Computed values

At the GGA-PBEsol level, Ag2Se2Sr [I4/mmm, #139] shows a conduction-band effective mass of 0.08 m_e.
According to HSE, ordered In0.5Ga0.5Sb [P-4m2, #115] (3 + 3 superlattice) has a theoretical band gap of 0.4 eV. When In0.5Ga0.5Sb (alloy, F-43m) is measured, the band gap is 0.43 eV.
According to r²SCAN, silicon carbide (SiC) [P3m1, #156] (+1.5% uniaxial strain along [11-20]) has a lowest Γ-point phonon frequency excluding acoustic modes (imaginary reported as negative) of 170.7 cm-1.
According to PET-OMat-S (machine-learned potential), InMgSc2 [P4/mmm, #123] has a V/N of 23 Å³ per atom.
At the GGA-PBEsol level, half-Heusler GePtTi [F-43m, #216] (+1.5% biaxial strain in the (110) plane) shows a lowest Γ-point phonon frequency excluding acoustic modes (imaginary reported as negative) of 188.6 cm-1, a ⟨ε∞⟩ of 19.58 and a directionally averaged long-wavelength refractive index of 4.425.
At the LDA level, Cl2HfS2 [P-1, #2] shows a conduction-band effective mass of 2.47 m_e.
At the r2SCAN+D3(BJ) level, germanium(IV) sulfide (GeS2) [P63mc, #186] shows a density ρ of 3.836 g/cm³, a nearest-neighbor distance averaged over all atoms of 2.402 Å, an a-axis length of 3.407 Å, a lattice parameter c of 11.78 Å and a mean Ge-site bond distance (CN = 6) of 2.402 Å. In experiments on GeS2 (phase not stated), the density is 3.01 g/cm³.
At the GGA-PBEsol level, GeO4V [I-4, #82] shows a shear sound speed (polycrystalline) of 1.930 km s⁻¹ and an elastic Debye temperature θD of 241.8 K.